Simulation summary

Crystal; Symmetry; Case; Theory; Remark; Surface energy σ [J/m²]
LuAu₄; I4/m; (100) facet, film thickness 9.9 Å; BEEF-vdW; doubtful: it includes the strain energy of another functional's geometry; 1.21
Ti₂VO₄; Fdd2; (100) facet, film thickness 4.7 Å; r2SCAN meta-GGA; doubtful; 1.58
Hf₂ZrC₂N; P3̄m1; (112̄0) facet, film thickness 9.8 Å; r2SCAN+SOC; doubtful: it includes the strain energy of another functional's geometry; 3.49
thorium disilicide; P6/mmm; (101̄1) facet, film thickness 10.7 Å; r2SCAN+SOC; -; 0.96
InAlPSb; Cc; (010) facet, film thickness 4.2 Å; PBEsol+D3(BJ); doubtful: it includes the strain energy of another functional's geometry; 0.77
MoPd8; I4/mmm; (110) surface, 17.4 Å film; PET-OMAD-S (machine-learned potential); -; 1.64
InAl₃N₂P₂; P3m1; (112̄0) facet, film thickness 8.8 Å; r2SCAN meta-GGA; -; 0.05
Zr₅Fe₄Rh; P4/mmm; (110) facet, film thickness 4.5 Å; GGA-PBEsol; -; 1.88
Pt₅Al; C2/m; (100) facet, film thickness 17.2 Å; MEAM (force field); -; 2.32
Ga4AlN2P3; R3m; (11-20) surface, 3.6 Å film; optB88-vdW; doubtful: it includes the strain energy of another functional's geometry; 0.57
PdAuBi₆; R3̄; (112̄0) facet, film thickness 3.5 Å; HISS; doubtful: it includes the strain energy of another functional's geometry; 0.43
RhNi₄Cu₄; I4/mmm; (001) facet, film thickness 3.5 Å; r2SCAN meta-GGA; doubtful: it includes the strain energy of another functional's geometry; 2.03